DFT results

| compound | symmetry | theory | crystallographic density Dx [g/cc] | mean nearest-neighbour distance [Å] | cell parameter a [Å] | lattice parameter c [Å] | average distance from the Pb site to its first coordination shell [Å] |
|---|---|---|---|---|---|---|---|
| GePbCSn | P3m1 | DFT (r2SCAN) | 7.457 | 2.353 | 3.467 | 8.781 | 2.361 |